Computed values

PBEsol run on diffusion of the pair of substitutional Si and a vacancy on Al sites along the Σ3 (112)[1-10] symmetric tilt grain boundary in CsCl-type RhAl (remark: not checked against measurements) finished: defect segregation energy with respect to bulk RhAl (negative = bound) = -0.01 eV